Computed values

AgCo in #164, Fe_Co (3-fold site), 6.25% Fe by r2SCAN meta-GGA -> density of states within about 0.4 eV of the Fermi energy 0.618 states/eV per atom, maximum spin magnetic moment on a single atom 3.116 μB
AgLaMg₂ in #216, Al_Mg (next to 4 Ag and 4 Mg), 1 in 16 by DFT (PBEsol) -> substitution energy -0.20 eV
CoMo₆Rh in #200 by AM05+SOC -> magnetic moment per atom 0.20 μ_B/atom
Ta₃TiV₈ in #156, neutral antisite vanadium on the Ta sublattice (next to 3 Ta, 1 Ti and 12 V), 36-atom cell, from the pure elements by HSE06 hybrid DFT (remark: doubtful: it includes the strain energy of another functional's geometry) -> defect formation enthalpy ΔH_f 0.91 eV
Co₂Rb₂RhS₄(110) surface in #69, 4.9 Å film by r2SCAN meta-GGA -> valence band maximum below the vacuum level 3.02 eV
Cs2HfBr5I in I4mm by PET-OMat-S+D3(BJ) (machine-learned potential) -> shear modulus (VRH average) 6.08 GPa, Young's modulus E in the Hill approximation 15.61 GPa, elastic stiffness constant C11 21.00 GPa, elastic stiffness constant C12 5.69 GPa, elastic stiffness constant C13 9.54 GPa, elastic stiffness constant C33 16.93 GPa
S₂TaTe₂W in #187 by HSE06+D3(BJ) -> compression modulus 63 GPa
C₃LaSe₃Y₅ in #8 by DFT (PBEsol) -> longitudinal wave velocity of the polycrystalline aggregate 5.633 km s⁻¹, v_t (polycrystal) 3.321 km s⁻¹, elastic-constant Debye temperature T_D 402.0 K
Mg3Sc4Rh in P4/mmm, (110) surface, 6.9 Å film by HSE06 hybrid DFT -> computed band-gap energy 0.00 eV
Ga₂PSb(112̄0) surface in #156, 4.1 Å film by DFT (PBEsol) -> computed minimum direct band gap 1.552 eV
Au₂MgY in #194, Mn_Mg, 1 in 8 by DFT (PBEsol) -> substitution energy 1.42 eV
Mn3B2 in P4/mbm, neutral Mn vacancy (4-fold site), 40-atom cell by r2SCAN meta-GGA -> density of states within about 0.4 eV of the Fermi energy 0.529 states/eV per atom, degree of spin polarisation around E_F 30.01 %, M_tot per cell 43.01 μB, maximum spin magnetic moment on a single atom 2.368 μB
W3Mo3Cr2N8 in P3m1 by DFT (PBEsol) -> elastic stiffness constant C33 805.2 GPa, elastic stiffness constant C44 228.3 GPa, Poisson's ratio ν_H in the Hill approximation 0.245
C₄SiTaZr₂(112̄0) surface in #156, 5.1 Å film by BEEF-vdW -> vacuum work function 3.78 eV
AgZn₄(001) surface in #12, 11.6 Å film by r2SCAN meta-GGA -> specific surface energy 0.93 J/m²
Mg₂O₇V₂(110) surface in #12, 10.1 Å film by SevenNet-0 (machine-learned potential) -> specific surface energy 0.52 J/m²
Al₆As₄GaP₃ in #12, Be_Al (next to 5 As and 1 P), 1 in 18 by HSE06 hybrid DFT (remark: doubtful: it includes the strain energy of another functional's geometry) -> substitution energy 1.25 eV
Cs4KH5 in R-3m, (11-20) surface, 6.5 Å film by r2SCAN meta-GGA -> specific surface energy 0.24 J/m²
Ni₅Sc₄Zn(110) surface in #123, 8.8 Å film by HSEsol -> computed band-gap energy 0.00 eV
Al₃InLa₂Pd₄ in #21, V_Pd⁰ (site 2 of 3), 30-atom cell by r2SCAN-L -> density of states within about 0.4 eV of the Fermi energy 0.631 states/eV per atom
Ag₃AuSn₂Te₈Ti₂ in #5 by r2SCAN+D3(BJ) -> cell volume per atom 32.5 A^3/atom
Co₃Fe₄(101̄1) surface in #166, 10.1 Å film by r2SCAN+rVV10 -> vacuum work function 4.20 eV
NiPt₃RhW in #63 by HSE06 hybrid DFT (remark: doubtful: it includes the strain energy of another functional's geometry) -> enthalpy of formation -0.14 eV/atom
TiSiO4 in P63mc by HSE06 hybrid DFT -> computed minimum direct band gap 5.935 eV
GeS2 in Fdd2, (010) surface, 20.7 Å film by optB88-vdW -> computed minimum direct band gap 1.591 eV
Ge₂In₂O₇ in #141, Mo_In, 1 in 8 by DSH -> computed energy separation between the highest filled and lowest empty states 2.411 eV, M_tot per cell 3 μB, maximum spin magnetic moment on a single atom 2.643 μB
Co₂Ir₃W, (110)-cut slab, about 8 Å thick (on the ordered crystal's own axes), with Ni for the outermost Co by DFT (PBEsol) -> vacuum work function 4.95 eV
GaMg₂Ti in #123, Xeᵢ⁰, 32-atom cell by PBEsol+DMFT -> max. long-lived d moment (PM state) 0.598 μB, largest instantaneous d-electron local moment 1.879 μB
AuBiMgTe₃(100) surface in #11, 8.4 Å film by HSE06 hybrid DFT (remark: doubtful: the smearing may have much effect on the result) -> density of states within about 0.2 eV of the Fermi energy 0.109 states/eV per atom
GaN₂Ti₄ in #63 by optB88-vdW -> density of states within about 0.4 eV of the Fermi energy 0.480 states/eV per atom
Al₉Cu₂Ni₂Pt₂ in #156 by r2SCAN meta-GGA -> cell parameter a 4.133 angstrom, cell parameter along the c axis 14.97 angstrom
Al₃Ni₂Pd(110) surface in #123, 10.3 Å film by HSE06 hybrid DFT -> computed band-gap energy 0.00 eV